DFT results

When the KCu₂Te₂(102) surface (space group I4/mmm) is calculated with r2SCAN meta-GGA, the vacuum work function is 4.09 eV. When the MnFe₃Ga(011) surface (space group P2₁/m) is calculated with r2SCAN meta-GGA, the vacuum work function is 3.95 eV. When the Sr₂RhCd(110) surface (space group Fm-3m) is calculated with r2SCAN meta-GGA, the vacuum work function is 2.35 eV. When the LaPd₄Ag(130) surface (space group Cmmm) is calculated with r2SCAN meta-GGA, the vacuum work function is 4.11 eV. We ran r²SCAN+rVV10 on the KBaCu₂Sb₂(010) surface (space group Pnnm) and found that its vacuum work function is 1.39 eV. When the MgCo₆Si₆(10-11) surface (space group P6/mmm) (no spin) is calculated with r2SCAN meta-GGA, the vacuum work function is 4.47 eV. We ran DFT (PBEsol) on the (0001) surface of La2MgSi2S2 (space group R-3m) and found that its vacuum work function is 2.65 eV. We ran r2SCAN meta-GGA on the TiFeCo₂(331) surface (space group Fm-3m) and found that its vacuum work function is 3.93 eV. We ran r2SCAN meta-GGA on the ε-Ag₃Sn(021) surface and found that its vacuum work function is 4.34 eV. We ran DFT (PBEsol) on the BeAl₃(221) surface (space group Pm-3m) and found that its vacuum work function is 4.10 eV. We ran DFT-LDA on the YGe₃(111) surface (space group Cmcm) and found that its vacuum work function is 3.91 eV. When the (210) surface of RuBe2Si (space group P4/mmm) is calculated with DFT (PBEsol), the vacuum work function is 4.64 eV. We ran r2SCAN meta-GGA on the Ta₂WB₂(100) surface (space group P4/mbm) and found that its vacuum work function is 4.28 eV. We ran r2SCAN meta-GGA on the (10-13) surface of Mg11N (space group P-3m1) and found that its vacuum work function is 3.65 eV. We ran r2SCAN meta-GGA on the (110) surface of WFeGe (space group F-43m) (no spin) and found that its vacuum work function is 4.62 eV. We ran r2SCAN meta-GGA on the C40 titanium disilicide(10-10) surface and found that its vacuum work function is 3.82 eV. Experimentally, TiSi2 (Fddd) has a work function of 3.95 eV.